Simulation summary

[DFT (LDA)] In2Ga3N5 [C2], ε = -3% along [010], all other strain components zero: hole mass (harmonic mean over directions) = 0.221 m_e